Simulation summary

formula; symmetry; case; functional; result
Y2Sc2Se3S; No. 6; (001) plane strained biaxially by -1%; DFT-r2SCAN; lowest q = 0 optical phonon frequency ν_opt (minus sign if imaginary) 100.9 cm-1
AuAs; No. 164; with the lattice vectors of PtAs; DFT-PBEsol; calculated electronic band gap 0.00 eV
Pb2CdSnSe4; No. 160; uniaxially strained by -1.6% along [0001]; SCAN+rVV10; calculated electronic band gap 0.40 eV
NaLi2Ag3C6; R32; -; DFT (LDA); volume per atom 16.4 Å³ per atom
CaPtSiN; No. 129; -; DFT-PBEsol; "density of states within about 0.2 eV of the Fermi energy 0.197 states/eV per atom; G_Hill 61.96 GPa; Hill-averaged Young's modulus 161.1 GPa; second-order elastic constant C11 188.9 GPa; second-order elastic constant C12 117.8 GPa; second-order elastic constant C13 84.24 GPa"
Ag2CuSbSe4; No. 82; -; PET-MAD-S 1.6 (machine-learned potential); "G_Hill 12.09 GPa; Hill-averaged Young's modulus 33.64 GPa; second-order elastic constant C11 62.85 GPa; second-order elastic constant C12 48.65 GPa; second-order elastic constant C13 45.95 GPa; second-order elastic constant C33 57.85 GPa"
Ti3Sn; No. 221; (001) plane strained biaxially by +0.8%; DFT-HSE06; volume per atom 17.9 Å³ per atom
PdV; No. 221; -; r2SCAN+rVV10; net magnetic moment μ 1.34 μ_B/atom
SrLaCuIn; No. 216; -; PET-MAD-S 1.6 (machine-learned potential); formation enthalpy -0.27 eV per atom
CoPtSi4; P4/mmm; at 12 GPa; DFT-PBEsol; c-axis resistivity scaling figure of merit (ρ_0λ) 16.66 10⁻¹⁶ Ω m²
In3SbSe2; No. 139; -; r2SCAN-L; density of states within about 0.2 eV of the Fermi energy 0.320 states/eV per atom
La2PdCu; No. 38; -; mBEEF; "density of states within about 0.2 eV of the Fermi energy 0.914 states/eV per atom; average Fermi velocity 3.524 10⁵ m/s"